| Compound | Symmetry | System | measured | Theory | Result |
|---|---|---|---|---|---|
| CaIrO3 | Cmcm | - | - | r²SCAN | formation energy -1.9 eV/atom |
| monoclinic TiNiBi$_2$O$_6$ | Pc | - | - | r2SCAN+U | largest atomic moment 1.67 μB; magnetisation 0.00 T; lead of parallel spins over the best other order -40 meV per magnetic atom |
| monoclinic Cs$_2$PaO$_2$F$_5$ | C2/c | - | - | r2SCAN+rVV10 | volume 18 Å³/atom |
| monoclinic Gd$_2$Rb$_3$O$_5$ | Pm | - | - | r²SCAN | volume 18 Å³/atom |
| HgMnF6 | R-3 | - | - | PBE | density 5.23 g/cm³; energy above competing phases -71 meV/atom; cohesive energy 3.39 eV/atom |
| 1T-ZrS2 | P-3m1 | - | cohesive energy 5.98 eV per atom (heats of formation) | diffusion Monte Carlo on cohesion (with LDA's fixed nodes) | cohesive energy by diffusion Monte Carlo 5.70 eV per atom |
| RbMn3CrO8 | R-3m | - | - | r2SCAN+rVV10 | computed band gap 1.4 eV |
| triclinic Sn$_2$TlCsTe$_6$ | P1 | temperature: 200 | - | Boltzmann equation in r2SCAN | mean lattice thermal conductivity at 200 K by the Boltzmann equation in r2SCAN 0.20 W/(m K); lattice thermal conductivity in its worst direction at 200 K by the Boltzmann equation in r2SCAN 0.17 W/(m K); ratio of the best direction's lattice thermal conductivity to the worst's at 200 K by the Boltzmann equation in r2SCAN 1.44; mean width of the phonons, as a share of their frequency, at 200 K by the Boltzmann equation in r2SCAN 4.9 %; share of the lattice thermal conductivity that is tunnelling between modes at 200 K by the Boltzmann equation in r2SCAN 28 % |
| orthorhombic titanium(IV) oxide | Pmmn | - | - | r2SCAN+rVV10 | magnetic moment 0.0 μB/atom |
| tetragonal Au$_2$Yb | I4/mmm | - | - | r²SCAN | density 15.07 g/cm³; energy above competing phases -35 meV/atom; cohesive energy 3.78 eV/atom; states at Fermi level 1.43 per eV per atom |
| LaIrPtSnGe | P4/nmm | - | - | PBE | magnetic moment 0.0 μB/atom |
| KCu4Ge2 | R-3m | - | - | r2SCAN+rVV10 | magnetic moment 0.0 μB/atom |